DFT results

r2SCAN ΔSCF on r2SCAN+rVV10 geometries run on (0001) face of wurtzite-structure ZnO after hydroxylation, carrying 5.6 OH bridges per nm², surface Zn atom (bonded to 3 O, and to F of the adsorbate; 1.5 Å below the adsorbate-free surface's top heavy atom) beside intact adsorbed BF3, coverage 0.92 per nm² (remark: its lab check passed, but had no case like this; the slab has an unscreened polarization field; the slab's own field lowers the top's lines by roughly 0.2 eV against the substrate's; a bond of the surface opens) finished: core-level Zn 2p3/2 binding-energy shift (relative to the substrate's own line) = 0.38 eV, initial-state part of the Zn 2p3/2 shift (relative to the substrate's own line) = 0.12 eV